DFT results

an isolated pair of neutral P and Sc atoms, lowest electronic state found, relative to the separate atoms by scalar-relativistic ωB97M-V (remark: not checked against measurements) -> interaction energy (1 Å apart) 75.44 eV, interaction energy (1.1 Å apart) 47.34 eV, interaction energy (1.2 Å apart) 29.81 eV, interaction energy (1.3 Å apart) 19.10 eV, interaction energy (1.4 Å apart) 12.14 eV, interaction energy (1.5 Å apart) 7.288 eV
Si, substitutional Te atom by HSE06 -> distance from the Te atom to its nearest neighbour, Si (charge +2) 2.60 Å, displacement of the Te atom from the lattice site (charge +2) 0.04 Å, distance from the Te atom to its nearest neighbour, Si (charge +1) 2.60 Å, displacement of the Te atom from the lattice site (charge +1) 0.01 Å, distance from the Te atom to its nearest neighbour, Si (charge 0) 2.62 Å, displacement of the Te atom from the lattice site (charge 0) 0.05 Å
clean (110) surface of tungsten, intact adsorbed 3-hexyne, at a coverage of 0.88/nm² by r²SCAN on r²SCAN+rVV10 geometries -> work function with the adsorbate 4.00 eV
monoclinic HfO2 (P21/c), Te on O's site, on the O site with 3 Hf neighbours at a mean 2.08 Å, net spin 0 μB at charge +2 and 1 μB at charge +1 by HISS (remark: it has rearranged away from the named sites; one charge is never the lowest (negative U); such values missed their lab check) -> emission width at 0 K (electron capture at charge +2) 0.54 eV
inward oxygen diffusion at Al3Ti(110) (Al-terminated), 10.0 at./nm² of adsorbed O (7 per simulation cell), weakest-bound atom migrating from the shallower (≤ 2.15 Å) to the deeper (2.15–5 Å) subsurface region, most stable site in each, others as surface spectators by RPBE on rescaled rev-vdW-DF2 geometries (remark: not checked against measurements; the layer reconstructs the surface, and other reconstructions may be lower; metastable, as a structure with another adatom moved lies lower) -> overall barrier (without zero-point energy) 1.41 eV
tetragonal MoSi2 (I4/mmm), off-center N on the Mo site by r2SCAN -> relaxation volume (225-site supercell) 0.5 Å³, distance from the defect atom to the nearest Si atom 1.73 Å, displacement of the N defect atom from the center of its site 1.24 Å, Bader charge of the N defect atom -2.46 e
alpha-quartz SiO2 (P3221), Mg on Si's site next to a vacancy of O, charge +1, spin 1/2, about C1 symmetry, nucleus: O with 1 Si at 1.67 Å and 1 Mg at 1.96 Å, with the most spin by HSE06 (remark: HSE06, which gave the structure, may spread the hole too far) -> net p spin on the atom (in its PAW sphere) 0.665 electrons
reaction SiI* + H* → HI* + Si* on Mo(110) by rev-vdW-DF2 (remark: not checked against measurements) -> reaction energy (each species adsorbed separately) 1.15 eV
7 at.% F-doped silica glass (SiOF) modeled as Si36F8O68, reaction Si-F + NH3 → Si-NH2 + HF of one molecule with one Si-F bond, single 1.58 Å bond chosen as typical, d(Si–F) = 1.58 Å and d(Si–O) = 1.60, 1.61, 1.61 Å at the attacked Si, leaving F coordinated to 1 Si by PBE0-D3(BJ) on r²SCAN+rVV10 geometries (remark: barely checked against measurements; the glass is a bond-switching model; probably about 0.2 eV too low, to judge by coupled cluster on molecules) -> transition-state energy (relative to the free gas and the empty glass) 0.90 eV, activation barrier (from the molecule's lowest state beside the bond) 1.23 eV
free-standing (110) slab of polar orthorhombic (Pca21) ZrO2 with 8 cation layers, bulk P along [001], H2O surface density of 5 per 37 Å² on each of the two faces by r²SCAN+rVV10 (remark: this method missed its lab check) -> surface energy (mean of both faces, relative to the crystal and free H2O at 0 K) -0.9 J/m2, energy change from the bare film (per H2O taken up, negative if favorable) -1.313 eV
bare copper(111), reaction RuO4 → RuO3* + O* at a full inhibitor layer of 1,3-dimethylimidazol-2-ylidene (bound by IMe → C5H7N2* + ½ H2; 3.4 per nm²), 1.48 nm² surface unit cell by rev-vdW-DF2//r²SCAN+rVV10 (remark: not checked against measurements; the inhibitors move aside, over an unknown barrier) -> transition-state energy (relative to the separated reactants) -1.52 eV, activation barrier (from the adsorbed state) 0.86 eV, shift of the transition-state energy by the inhibitor (inhibited less uninhibited surface, each at its best site) 0.28 eV, reaction energy (from the separated reactants to the adsorbed products) -2.06 eV
amorphous Ta2O5 (4.7 OH per nm²) with Ru(EtCp)2 chemisorbed at a surface O-H site as O-Ru(EtCp)* after loss of one ethylcyclopentadiene molecule, reaction Ru(EtCp)* + H2 → RuH* + EtCpH, 1.27 nm² surface unit cell by rev-vdW-DF2//r²SCAN+rVV10 (remark: not checked against measurements; one patch of a glass that a learned potential made; the slab has a lower form) -> reaction energy (from the separated reactants to the separated products, with the surface annealed) 4.06 eV
MoC (P-6m2), dissolved Co, rich limits set by the pure elements or spontaneous vacancies, ignoring other compounds by PBEsol on r²SCAN geometries (remark: not checked against measurements) -> equilibrium activation energy of diffusion as an interstitial, from its most stable site (Mo-rich) 4.67 eV, equilibrium activation energy of diffusion as an interstitial, from its most stable site (C-rich) 5.11 eV
cyclo[CH2CH2CH2CHCH]* on Al-terminated Al3Ta(110) by optB88-vdW//rev-vdW-DF2 (remark: the same calculation in rev-vdW-DF2 missed its lab check) -> adsorption energy (negative if bound) -0.69 eV, formation energy (against CH4(g) and H2(g)) 4.11 eV
Si0.5Ge0.5(100) with 6.5 O atoms per nm² adsorbed onto its 2×1 phase of doubly Cl-occupied dimers (one Cl on each atom), surface unit cell of 1.23 nm² by rev-vdW-DF2//r²SCAN+rVV10 (remark: a rebuilt layer, which a real surface needn't reach; one random arrangement of the alloy; r2SCAN+rVV10 missed its lab check on level shifts) -> shift of the vacuum level from the unmodified surface (against the potential deep in the slab) -0.19 eV
conversion of adsorbed Ir(CH2CHCH2)2 and adsorbed hydrogen into adsorbed Ir(CH2CHCH2) and adsorbed CH3CHCH2 on Ir(111) by harmonic transition-state theory on r²SCAN+rVV10//rev-vdW-DF2 (remark: the same calculation in rev-vdW-DF2 missed its lab check on barriers; the barrier may be far too high, as the path may not begin at the reactant's lowest pose) -> log10 of the forward rate constant in s⁻¹ (200 °C, per site at unit coverages) -1.3, log10 of the forward rate constant in s⁻¹ (300 °C, per site at unit coverages) 1.2, log10 of the forward rate constant in s⁻¹ (400 °C, per site at unit coverages) 3.0, log10 of the backward rate constant in s⁻¹ (300 °C, per site at unit coverages) 3.9
cubic Mo3Al (Pm-3n), Mo-site Co by PBEsol + defect scattering theory (remark: not checked against measurements; it's magnetic in only some functionals) -> residual resistivity in the dilute limit 41.8 μΩ cm per at.%
N on O's site in amorphous In-Ga-Zn oxide (In:Ga:Zn = 1:2:1), at an O site originally bonded to Ga at 1.82 Å, Ga at 1.87 Å, In at 2.08 Å, Fermi level at the conduction band minimum, against ½N2 and ½O2 by HISS (remark: a learned potential made the glass; not checked against measurements, and a related check on crystals missed; a single hole may be bound too weakly; one site in one model) -> formation energy (charge 0) 4.70 eV
MgO(100) (initially clean) + 17.0 HF(ads) per nm², removal of one surface atom as H2O(g), surface unit cell of 1.41 nm² by HSE06//r²SCAN+rVV10 (remark: not checked against measurements; a rebuilt layer, which a real surface needn't reach; an upper bound) -> removal energy (at the easiest site found, with any ligands taken from the surface) 0.71 eV
low-density a-InGaZnO4 model with ρ = 5.53 g·cm⁻³, In atom (bonded to 6 O at 2.11 to 2.23 Å), pristine structure from quench run 3 by LAK on r²SCAN geometries (remark: such values missed their lab check, which had only other elements; a learned potential made the glass) -> quadrupole coupling C_Q of ¹¹⁵In 193 MHz
TiO2:Si (rutile, 1 Si_Ti in 8 f.u.), stress-free, space group C2/m, the ideal rutile cell's axes a ≤ b, single domain at 0 K and fixed strain by LDA (remark: the same calculation in r2SCAN+rVV10 missed its lab check; undoped rutile TiO2 comes out much too soft) -> permittivity between fields of ±1 MV/cm (along c) 118, polarization induced by 1 MV/cm (along c) 10.39 μC/cm², energy density stored at 1 MV/cm (along c) 5.09 J/cm³
amorphous GaZnO_x (Ga/Zn = 2/1), O atom (bonded to 3 Ga at 1.78 to 1.93 Å), pristine structure from quench run 1 by r2SCAN (remark: such values missed their lab check; a learned potential made the glass) -> quadrupole coupling C_Q of ¹⁷O 5.31 MHz, field-gradient asymmetry η 0.35
ZnEt2 adsorbed on bare Pd(111), coverage 0.95 per nm², reacted: split into ZnC2H5 (on Pd) and C2H5 (on Pd), 1 Zn-C bond opened by r²SCAN+rVV10 -> net Bader charge on the adsorbate's original atoms 0.35 e, work function change on adsorption -0.56 eV
Cu-doped (11-21)[1-100] symmetric tilt GB in hcp Ru, 1 solute atom per 0.84 nm² by RPBE (remark: only its sign in r2SCAN was checked against measurements) -> Rice-Wang change in the work of separation per solute atom (negative if embrittling) (solute at its most stable site on either fracture surface) -0.93 eV
pair of neutral Y and Cs atoms in vacuum, screened-to-unscreened ratio of the internuclear potential, for the lowest state found by scalar-relativistic r²SCAN (remark: not checked against measurements) -> screening function (0.35 Å apart) 0.0941, screening function (0.4 Å apart) 0.0737, screening function (0.45 Å apart) 0.0595, screening function (0.5 Å apart) 0.0491, screening function (0.6 Å apart) 0.0342, screening function (0.7 Å apart) 0.0235
Al(Me-amd)Cl adsorbed on Al/Ir-terminated IrAl(110), Me-amd: N,N'-dimethylacetamidinate by rev-vdW-DF2 (remark: this method missed its lab check) -> formation energy (against Al(s), CH4(g), NH3(g), HCl(g) and H2(g)) -0.06 eV
gaseous SiH3(OPh), name: (phenoxy)silane by B2GP-PLYP-D3(BJ)//ωB97X-D3(BJ) (remark: not checked against measurements; the ion is at best metastable) -> adiabatic electron affinity -0.80 eV, anion vertical detachment energy 1.29 eV
stack of Al-doped HfO2/SiO2 on Si(001), interface 4, the lower (001) face of Si against SiO2 by HSE06 (remark: one small model of the interface; this method missed its lab check) -> valence band offset (VBM of Si less that of amorphous SiO2) 3.81 eV, conduction band offset (CBM of amorphous SiO2 less that of Si) 2.54 eV
hexagonal WNiP (P-62m), geometry optimized at the r²SCAN level by r2SCAN -> ballistic conductance per area (across the (0001) plane) 0.462 ×10¹⁵ S/m², ballistic conductance per area (across the (10-10) plane) 0.479 ×10¹⁵ S/m², ballistic conductance per area (across the (11-20) plane) 0.476 ×10¹⁵ S/m², ballistic conductance per area (across the (10-11) plane) 0.477 ×10¹⁵ S/m²
amorphous InGaO_x (In/Ga = 3/1), O atom (bonded to 3 In and 1 Ga; 2.79 Å from the defect) at an O vacancy holding one H (charge +1; as H on metal; the missing O was bonded to 4 In; nearest metals In at 2.1 Å, In at 2.2 Å, In at 2.3 Å, In at 3.0 Å and Ga at 3.3 Å) by r2SCAN (remark: such values missed their lab check; a learned potential made the glass) -> quadrupole coupling C_Q of ¹⁷O 3.06 MHz, field-gradient asymmetry η 0.56
a-SiOCN (11 at.% H, Si40O40N18C10H14 supercell), reaction Si-N + H2O → Si-OH + H-N of one molecule with one Si-N bond, typical-bond average, N = 3 by r²SCAN+rVV10 (remark: this method missed its lab check on reaction energies; the glass is a bond-switching model; at some sites the attacked bond doesn't fully break; at some sites it includes a lasting rearrangement of the glass) -> reaction energy (from the free gas and the empty glass, negative if favourable) 0.72 eV
(10-10) face of β-Si3N4, initially adsorbate-free, following HCl uptake of 6.8 molecules/nm², removal of one surface atom as NH3(g), surface unit cell of 1.32 nm² by rev-vdW-DF2//r²SCAN+rVV10 (remark: not checked against measurements; a rebuilt layer, which a real surface needn't reach; an upper bound) -> removal energy (at the easiest site found, with any ligands taken from the surface) 5.25 eV